First-principles data

amorphous InGaZnO4 (a-InGaZnO4), O atom (neighbours Ga at 1.85 Å (which has 4 O), Ga at 1.98 Å (5 O), In at 2.25 Å (5 O); 2.39 Å from the defect) at an O vacancy (charge +2; the missing O was bonded to 2 Ga and 1 Zn; nearest metals Zn at 2.1 Å, Ga at 2.4 Å, Zn at 2.9 Å, Ga at 2.9 Å and In at 3.1 Å)
functional: LAK with a full core hole on r²SCAN geometries
remark: such values missed their lab check; a learned potential made the glass
shift of the onset of the O K-edge absorption (relative to the same atom without the defect): -0.11 eV
shift of the centroid of the O K-edge absorption (relative to the same atom without the defect): -0.67 eV

a-GaZnO (Ga:Zn = 1:1), O atom (neighbours Ga at 1.82 Å (which has 4 O), Ga at 1.94 Å (3 O), Ga at 1.96 Å (5 O); 2.8 Å from the defect) at an O vacancy (charge 0; the missing O was bonded to 3 Ga; nearest metals Ga at 1.5 Å, Ga at 1.7 Å, Ga at 2.7 Å, Zn at 3.1 Å and Zn at 3.2 Å)
functional: r²SCAN with half a core hole
remark: such values missed their lab check; a learned potential made the glass
shift of the onset of the O K-edge absorption (relative to the same atom without the defect): -0.62 eV
shift of the centroid of the O K-edge absorption (relative to the same atom without the defect): -0.18 eV

amorphous Ga2O3 (a-Ga2O3), O atom (neighbours Ga at 1.88 Å (which has 4 O), Ga at 1.93 Å (4 O), Ga at 1.94 Å (5 O); 2.36 Å from the defect) at an O vacancy (charge 0; the missing O was bonded to 3 Ga; nearest metals Ga at 1.5 Å, Ga at 1.6 Å, Ga at 2.1 Å, Ga at 3.2 Å and Ga at 3.4 Å)
functional: LAK with a full core hole on r²SCAN geometries
remark: such values missed their lab check; a learned potential made the glass
shift of the onset of the O K-edge absorption (relative to the same atom without the defect): -0.53 eV
shift of the centroid of the O K-edge absorption (relative to the same atom without the defect): -0.07 eV

a-InGaO (In:Ga = 1:2), O atom (of a hydroxyl; neighbours Ga at 1.92 Å (which has 5 O), In at 2.10 Å (5 O); H at 0.971 Å; 0.97 Å from the defect) at interstitial H (charge +1; as a hydroxyl; nearest metals Ga at 2.4 Å, In at 2.6 Å, Ga at 3.1 Å, Ga at 3.2 Å and In at 3.2 Å)
functional: LAK with a full core hole on r²SCAN geometries
remark: such values missed their lab check; a learned potential made the glass; includes a lasting rearrangement of the glass
shift of the onset of the O K-edge absorption (relative to the same atom without the defect): 2.96 eV
shift of the centroid of the O K-edge absorption (relative to the same atom without the defect): 1.18 eV

amorphous In-Ga-Zn oxide (In:Ga:Zn = 1:4:1), O atom (neighbours Ga at 1.90 Å (which has 4 O), Ga at 1.92 Å (4 O), In at 2.08 Å (4 O); 2.44 Å from the defect) at an O vacancy (charge 0; the missing O was bonded to 3 Ga; nearest metals Ga at 1.4 Å, Ga at 1.7 Å, Ga at 2.0 Å, Ga at 3.3 Å and Ga at 3.7 Å)
functional: LAK with a full core hole on r²SCAN geometries
remark: such values missed their lab check; a learned potential made the glass; includes a lasting rearrangement of the glass
shift of the onset of the O K-edge absorption (relative to the same atom without the defect): 0.90 eV
shift of the centroid of the O K-edge absorption (relative to the same atom without the defect): -0.62 eV

a-InGaO (In:Ga = 2:1), O atom (neighbours In at 2.05 Å (which has 6 O), In at 2.12 Å (6 O), In at 2.17 Å (6 O), In at 2.65 Å (5 O); 2.75 Å from the defect) at an O vacancy (charge 0; the missing O was bonded to 2 In and 1 Ga; nearest metals In at 1.6 Å, Ga at 1.7 Å, In at 2.6 Å, In at 3.3 Å and In at 3.6 Å)
functional: r²SCAN with half a core hole
remark: such values missed their lab check; a learned potential made the glass
shift of the onset of the O K-edge absorption (relative to the same atom without the defect): -0.45 eV
shift of the centroid of the O K-edge absorption (relative to the same atom without the defect): -0.13 eV